| Crystal | Symmetry | Functional | Result |
|---|---|---|---|
| AlNbO4 | I-4m2 | PET-OMat-S+D3(BJ) (machine-learned potential) | elastic constant C44 43.30 GPa; Poisson's ratio (Hill average) 0.341; longitudinal speed of sound in a polycrystal 7.665 km/s; transverse speed of sound in a polycrystal 3.763 km/s; elastic Debye temperature 554.1 K |
| AuV4SiC2 | P-6m2, no. 187 | GGA-PBEsol | elastic constant C44 105.9 GPa; Poisson's ratio (Hill average) 0.295; longitudinal speed of sound in a polycrystal 6.596 km/s; transverse speed of sound in a polycrystal 3.555 km/s; elastic Debye temperature 521.8 K |
| Zr2NbCN2 | I4mm, no. 107 | PET-OMAD-S (machine-learned potential) | elastic constant C44 117.0 GPa; Poisson's ratio (Hill average) 0.253; longitudinal speed of sound in a polycrystal 7.671 km/s; transverse speed of sound in a polycrystal 4.411 km/s; elastic Debye temperature 643.9 K |
| SrZrNi2 | P4/mmm | PET-OMat-S (machine-learned potential) | elastic constant C44 19.04 GPa; Poisson's ratio (Hill average) 0.305; longitudinal speed of sound in a polycrystal 4.203 km/s; transverse speed of sound in a polycrystal 2.226 km/s; elastic Debye temperature 273.2 K |
| RhLa2CaBa | P4/mmm, no. 123 | PET-OMAD-S (machine-learned potential) | elastic constant C44 8.72 GPa; Poisson's ratio (Hill average) 0.314; longitudinal speed of sound in a polycrystal 3.077 km/s; transverse speed of sound in a polycrystal 1.603 km/s; elastic Debye temperature 161.5 K |
| GaCuW4 | I422, no. 97 | MACE-MPA-0 (machine-learned potential) | elastic constant C44 121.5 GPa; Poisson's ratio (Hill average) 0.371; longitudinal speed of sound in a polycrystal 5.026 km/s; transverse speed of sound in a polycrystal 2.277 km/s; elastic Debye temperature 311.1 K |
| ZnGeN2 | R3m | PET-MAD-S 1.6 (machine-learned potential) | elastic constant C44 78.61 GPa; Poisson's ratio (Hill average) 0.266; longitudinal speed of sound in a polycrystal 6.812 km/s; transverse speed of sound in a polycrystal 3.846 km/s; elastic Debye temperature 563.8 K |
| Ag4In3GaO8 | P-3m1 | PET-MAD-S 1.6 (machine-learned potential) | elastic constant C44 8.18 GPa; Poisson's ratio (Hill average) 0.391 |
| Mg4K2Cs2SbP3 | I4mm, no. 107 | PET-OMat-S (machine-learned potential) | elastic constant C44 7.83 GPa; Poisson's ratio (Hill average) 0.240; longitudinal speed of sound in a polycrystal 3.574 km/s; transverse speed of sound in a polycrystal 2.091 km/s; elastic Debye temperature 221.9 K |
| Ag2MgSiS4 | I-42m, no. 121 | SevenNet-l3i5 (machine-learned potential) | elastic constant C44 18.13 GPa; Poisson's ratio (Hill average) 0.379; longitudinal speed of sound in a polycrystal 4.564 km/s; transverse speed of sound in a polycrystal 2.017 km/s; elastic Debye temperature 241.2 K |
| In2GaLaO6 | R-3, no. 148 | SevenNet-l3i5 (machine-learned potential) | elastic constant C44 38.86 GPa; Poisson's ratio (Hill average) 0.310; longitudinal speed of sound in a polycrystal 5.558 km/s; transverse speed of sound in a polycrystal 2.919 km/s; elastic Debye temperature 395.8 K |
| AgNiZn2 | P4/mmm | PET-OMat-S (machine-learned potential) | elastic constant C44 63.57 GPa; Poisson's ratio (Hill average) 0.356; longitudinal speed of sound in a polycrystal 4.312 km/s; transverse speed of sound in a polycrystal 2.038 km/s; elastic Debye temperature 283.2 K |
| Ta4SbC2As | P-6m2, no. 187 | MACE-MPA-0 (machine-learned potential) | elastic constant C44 93.74 GPa; Poisson's ratio (Hill average) 0.315; longitudinal speed of sound in a polycrystal 5.072 km/s; transverse speed of sound in a polycrystal 2.635 km/s; elastic Debye temperature 356.3 K |
| Cd2Y6Ga3Si | I4mm | SevenNet-l3i5 (machine-learned potential) | elastic constant C44 26.03 GPa; Poisson's ratio (Hill average) 0.392; longitudinal speed of sound in a polycrystal 3.777 km/s; transverse speed of sound in a polycrystal 1.590 km/s; elastic Debye temperature 186.1 K |
| CuZrHf | P4/mmm, no. 123 | GGA-PBEsol | elastic constant C44 74.33 GPa; Drude plasma energy (mean over directions) 3.529 eV; Drude plasma energy (in the basal plane) 3.738 eV; Drude plasma energy (along c) 3.067 eV; resistivity times mean free path, ρλ (mean over directions) 17.70 10⁻¹⁶ Ω m²; resistivity times mean free path, ρλ (in the basal plane) 15.17 10⁻¹⁶ Ω m² |
| Rb2NaP | P63/mmc | PET-OMAD-S (machine-learned potential) | elastic constant C44 9.97 GPa; Poisson's ratio (Hill average) 0.257; longitudinal speed of sound in a polycrystal 3.099 km/s; transverse speed of sound in a polycrystal 1.772 km/s; elastic Debye temperature 182.6 K |
| HfPdZn4 | P6/mmm | MACE-MPA-0 (machine-learned potential) | elastic constant C44 32.98 GPa; Poisson's ratio (Hill average) 0.317; longitudinal speed of sound in a polycrystal 4.224 km/s; transverse speed of sound in a polycrystal 2.185 km/s; elastic Debye temperature 291.2 K |
| Zn2CuZr3 | P4mm, no. 99 | MACE-MPA-0 (machine-learned potential) | elastic constant C44 52.95 GPa; Poisson's ratio (Hill average) 0.321; longitudinal speed of sound in a polycrystal 4.391 km/s; transverse speed of sound in a polycrystal 2.256 km/s; elastic Debye temperature 285.3 K |
| CrFe2Pd2 | I4/mmm | PET-OMat-S (machine-learned potential) | elastic constant C44 86.43 GPa; Poisson's ratio (Hill average) 0.335; longitudinal speed of sound in a polycrystal 5.248 km/s; transverse speed of sound in a polycrystal 2.613 km/s; elastic Debye temperature 371.0 K |
| RbCu3TeSe | P3m1 | MACE-MPA-0 (machine-learned potential) | elastic constant C44 13.46 GPa; Poisson's ratio (Hill average) 0.315; longitudinal speed of sound in a polycrystal 2.489 km/s; transverse speed of sound in a polycrystal 1.294 km/s; elastic Debye temperature 138.6 K |
| K2NaLiTe2 | P-4m2 | PET-OMat-S (machine-learned potential) | elastic constant C44 9.70 GPa; Poisson's ratio (Hill average) 0.261; longitudinal speed of sound in a polycrystal 3.233 km/s; transverse speed of sound in a polycrystal 1.838 km/s; elastic Debye temperature 189.0 K |
| Al2Ni3PdZr2 | P3m1, no. 156 | MACE-MPA-0 (machine-learned potential) | elastic constant C44 62.25 GPa; Poisson's ratio (Hill average) 0.310; longitudinal speed of sound in a polycrystal 5.764 km/s; transverse speed of sound in a polycrystal 3.027 km/s; elastic Debye temperature 405.1 K |
| In3GaAsSb3 | R3m | GGA-PBEsol | elastic constant C44 20.94 GPa; Poisson's ratio (Hill average) 0.288; Vickers hardness (empirical estimate) 3.495 GPa; longitudinal speed of sound in a polycrystal 3.717 km/s; transverse speed of sound in a polycrystal 2.027 km/s; elastic Debye temperature 213.2 K |
| Pb6S3Se2Te | P3m1, no. 156 | GGA-PBEsol | elastic constant C44 10.45 GPa |